Simulation summary

DFT-r2SCAN run on Ag3Ni2F7 (I4/mmm), at 16 GPa finished: maximum spin magnetic moment on a single atom = 1.768 Bohr magnetons, median photon energy hν for optical transitions = 10.61 eV